First-principles data

crystal & symmetry & theory & ΔE for the lowest-energy site swap of two unlike atoms [eV] \\
\hline
CuBe2GaSe4 & I-42m, #121 & r2SCAN+rVV10 & 0.20 \\
YMnSi & Pnma, #62 & r2SCAN meta-GGA & 2.17 \\
InAlSb2 & I-42d & r2SCAN meta-GGA & 0.10 \\
LiSnTe2 & C2/c, #15 & r2SCAN+rVV10 & 0.08 \\
Fe13Co3 & P4/mmm, #123 & r2SCAN meta-GGA & -0.10 \\
Sb4Te3 & R-3m & r2SCAN+rVV10 & 0.26 \\
ScAsSe & Pnma & r2SCAN meta-GGA & 3.53 \\
CuCd2GaTe4 & I-42m, #121 & r2SCAN+rVV10 & 0.08 \\